Calculated properties

PET-OMat-S (machine-learned potential) predicts that orthorhombic Cd4 Mg1 S5 [Imm2] has a θ$_{D}$ from elastic constants of 238.9 K.
PBEsol predicts that tetragonal Ba2 F2 Te2 Zn1 [P$\bar{4}$m2] has a θ$_{D}$ from elastic constants of 226.4 K.
PBEsol gives HfSiC2 [P63mc] a θ$_{D}$ from elastic constants of 394.7 K.
LC-ωPBE predicts that monoclinic Ba1 I4 Li2 [C2/m] has a θ$_{D}$ from elastic constants of 93.58 K.
PBEsol predicts that tetragonal Bi1 Li2 Mg2 Sb1 [P4mm] has a θ$_{D}$ from elastic constants of 207.0 K.
r²SCAN predicts that FeSbS [P21/c] has a θ$_{D}$ from elastic constants of 497.7 K.
PBEsol predicts that hexagonal As1 Mo1 [P$\bar{6}$m2] has a θ$_{D}$ from elastic constants of 474.4 K.
LDA+U predicts that tetragonal Al2 As1 Cu1 Se2 [I$\bar{4}$m2] has a θ$_{D}$ from elastic constants of 324.1 K.
PBEsol predicts that monoclinic Mo1 Nb2 Ta1 W4 [C2/m] has a θ$_{D}$ from elastic constants of 352.3 K.
SevenNet-0 (machine-learned potential) gives orthorhombic Ag1 Cd1 Cs1 Se2 [Cmme] a θ$_{D}$ from elastic constants of 104.7 K.
PBEsol predicts that monoclinic Ag3 Au1 Ga2 La2 Mg2 [C2] has a θ$_{D}$ from elastic constants of 172.7 K.
HSE06 predicts that tetragonal Ag1 Sn3 [P4/mmm] has a θ$_{D}$ from elastic constants of 90.70 K.
HSE06 gives orthorhombic Al3 Pb1 Ta2 [Fmmm] a θ$_{D}$ from elastic constants of 289.5 K.
CAM-B3LYP gives orthorhombic Cd2 Mg2 S1 Se3 [Amm2] a θ$_{D}$ from elastic constants of 245.3 K.
PBEsol predicts that Rb2BeO2 [I4/mmm] has a θ$_{D}$ from elastic constants of 215.0 K.
PBEsol predicts that HfNb3O6 [R-3] has a θ$_{D}$ from elastic constants of 438.8 K.